adsorbate-free Rh(111), F atom (in F5W; bonded to W, and to Rh of the surface; one of 2 alike) of the adsorbed product of the step WF6 → WF5* + F*, adsorbed at an areal density of 1.01/nm² | RPBE ΔSCF on r2SCAN+rVV10 geometries (remark: its lab check passed, but had no case like this; the product may have lower forms) | F 1s core-level binding energy (CLBE, Fermi-level reference, aligned to one measured peak) 684.00 eV
bare In0.5Ga0.5As (110) substrate, F atom (bonded to As of the surface) of reacted SF6 (split into F3S (with no bond to the surface), F (on In), F (on As) and F (on Ga)), adsorbed at an areal density of 0.69/nm² | r2SCAN ΔSCF on r2SCAN+rVV10 geometries (remark: its lab check passed, but had no case like this; the alloy is an ordered stand-in; other products may be lower) | F 1s core-level binding energy (CLBE, from the surface's pre-adsorption vacuum level, aligned to one measured peak) 689.30 eV